Simulation summary

Nb at the bcc Mo Σ5 (210)[001] symmetric tilt GB, one solute atom per 0.89 nm² by RPBE (remark: only its sign in r2SCAN was checked against measurements) -> change in Griffith work of interfacial separation per solute atom (Rice-Wang, negative if embrittling), solute kept at the site where cleavage finds it 0.07 eV
substitutional B on Si sites at the WSi2(110)/TiN(111) interface (tetragonal WSi2, N-terminated TiN), one solute atom per 0.71 nm², matched at 4:9 surface cells, rotated by 0.2°, TiN strained by 1.2% and 0.4% by RPBE (remark: the same calculation in r2SCAN missed its lab check; an idealized interface, with no sites tried inside the TiN) -> change in ideal work of separation per segregant atom, Rice-Wang thermodynamic model, segregant on the WSi2 fracture surface (negative if embrittling) 0.36 eV
Ru at the Σ5 (001) twist GB in fcc Rh, one solute atom per 0.72 nm² by PBEsol (remark: only its sign in r2SCAN was checked against measurements) -> Rice-Wang embrittlement energy per solute atom, signed negative for embrittlers and positive for cohesion enhancers, solute at its lowest-energy site on either fracture surface -0.04 eV
Cu substituting for Ru at the Σ7 (321)[-111] symmetric tilt grain boundary in CsCl-type RuAl, one solute atom per 1.00 nm² by r2SCAN (remark: not checked against measurements; the host has moments that may be an artifact) -> Rice-Wang embrittlement energy per solute atom, signed negative for embrittlers and positive for cohesion enhancers, solute at its lowest-energy site on either fracture surface -0.23 eV, change in the Griffith work of interfacial separation due to the solute (most stable site on either fracture surface) -0.04 J/m^2, segregation energy at the free surface for the solute in its preferred site on either fracture surface, zero at a substitutional site in bulk RuAl (negative = segregates) -0.80 eV